Ra₂HfWO₆ [I4/mmm]
functional: r2SCAN+U
magnetization M: 0.0 μB per atom

L-SbOF
functional: r²SCAN
magnetization M: 0.0 μB per atom